First-principles data

Crystal, Symmetry, Functional, CIELAB a* − b*
Mg3Pt3Ge4, "Im-3m, no. 229", r2SCAN, 3.0